Calculated properties

## P-substituted 4H-SiC (P63mc, dopant concentration 3.8×10²⁰ cm⁻³, 0.781% of Si positions), r2SCAN cell dimensions of the dopant-free crystal, periodic neutral dopants, k site 4-fold coordinated by C, local point group 3m, spin-orbit effects excluded
LAK on r2SCAN geometries results
remark: not checked against measurements; another form is close in energy, and other methods may prefer it
impurity scattering potential for electrons (rms matrix element times cell volume) at q = 1.18 Å⁻¹ and 0.00 eV from the conduction band edge: 21 eV Å³